Calculated properties

A pair made of an O interstitial and a H interstitial in diamond cubic silicon (charge 0, spin 1/2, about Cs symmetry, nucleus: Si with 4 Si at 2.34 to 2.36 Å, 5.67 Å from the atom with the most spin) was studied in r²SCAN on HSE06 geometries (remark: this charge is never the stable one; probably depends on the cell's size), where its spin density integrated over the atom's Voronoi cell equals 0.007 electrons.